Simulation summary

- BaCo4N2 [#2]: DFT (r2SCAN) (remark: the magnetic order is undecided) net moment 1.06 μB/atom